First-principles data

ωB97X-D3(BJ) gives the transition state of the gas-phase reaction Al(CH3CH(CH3)O)(CH3)2 + SiH3NHSiH3 → Al(N(SiH3)2)(CH3)2 + CH3CH(CH3)OH (singlet path; second reactant: a molecular model of an imide bridge; surface modeled: silicon nitride) a d(H–O) of the forming bond of 1.23 Å and a Mayer's bond order for the nascent hydrogen-oxygen bond of 0.46.